Calculated properties

With r²SCAN+rVV10, we obtain for C12H9Cl2N5OZn2 (space group No. 15) an average electron effective mass of 12.00 m_0.
With r²SCAN+rVV10, we obtain for BiPmRb2S4 (space group No. 10) an average electron effective mass of 0.46 m_0.
Calculations on La2MnO5 (space group No. 14) with r²SCAN+U yield an average electron effective mass of 0.89 m_0.
With r2SCAN, we obtain for AgAlSe4Sn (space group No. 74) an average electron effective mass of 0.13 m_0.
With r2SCAN, we obtain for CaHf2O6Sr (space group No. 26) an average electron effective mass of 0.86 m_0.
Calculations on KMo2O14P4 (space group No. 2) with r²SCAN+U yield an average electron effective mass of 7.50 m_0.
With r²SCAN+rVV10, we obtain for C26H38N2 (space group No. 2) an average electron effective mass of 3.40 m_0.
Calculations on LiN2U (space group No. 141) with r2SCAN yield an average electron effective mass of 5.90 m_0.
Calculations on Ba6Co11Ga2O26 (space group P-3m1) with r²SCAN+U yield an average electron effective mass of 9.00 m_0.
Calculations on C6H5N2O6Rb (space group P21/c) with r²SCAN+rVV10 yield an average electron effective mass of 13.00 m_0.
With r2SCAN, we obtain for barium metatantalate (BaTa2O6) (space group No. 55) an average electron effective mass of 1.70 m_0.
With r²SCAN+U+rVV10, we obtain for LiMnIn2Cl5 (space group Cmc21) an average electron effective mass of 0.53 m_0.